Simulation summary

When the gas-phase reaction SnCl4(PMe3) → SnCl4 + PMe3 is calculated with PBE0-D3(BJ), the initial-state Sn-P bond length for the ligand that is lost is 2.616 angstrom, the Σ(Wiberg-Mayer bond orders) to the leaving ligand is 0.57, the relaxed force constant of the bond that breaks is 95 N/m, the QTAIM charge of the leaving ligand in the reactant is 0.35 e and the D_e (frozen fragment geometries) is 192 kJ/mol.